DFT results

* OH-terminated α-cristobalite SiO$_2$(101) with 4.9 single Si-OH groups per nm², band of the antisymmetric N-C stretch of CH3 bonded to N (3 modes per cell) at the reacting site after the step Zn-O-H* + Hf(NMe2)4 → Zn-O-Hf(NMe2)3* + HNMe2 (earlier: ZnMe2 binds at O-H and loses Me as CH4, then H2O replaces the grafted group's Me with OH, releasing CH4), slab model with a cell area of 1.6 nm²: r2SCAN+rVV10 (remark: such values missed their lab check in r2SCAN+rVV10; the product may have lower forms) minimum harmonic wavenumber among the band's modes 1147 cm^-1, highest harmonic frequency in the band 1177 cm^-1, harmonic frequency ω seen with the IR field perpendicular to the surface plane 1175 cm^-1, infrared absorption wavenumber (harmonic approx., in-plane field) 1162 cm^-1
* Si(110) covered with hydrogen except at the reacting site, band of the Si-H stretch of SiH2 bonded to Ge and Si (2 modes per cell) at the reacting site after the step Si2H6(g) → Si2H5* + H* (at two bonded surface atoms (bare Si and bare Ge)), slab model with a cell area of 1.3 nm²: r2SCAN+rVV10 (remark: the product may have lower forms) minimum harmonic wavenumber among the band's modes 2162 cm^-1, highest harmonic frequency in the band 2184 cm^-1, harmonic frequency ω seen with the IR field perpendicular to the surface plane 2168 cm^-1, infrared absorption wavenumber (harmonic approx., in-plane field) 2174 cm^-1